Within derived from G0W0 with the Wannier-Mott model (from r²SCAN), SrZn2P2 in P-3m1 is found to have a calculated mismatch between the optical gap and 3.1 eV of 1.45 eV. orthorhombic LaAcNiO$_4$ in Cmc2$_1$ was studied in r2SCAN, where its energy of formation equals -2.6 eV/atom.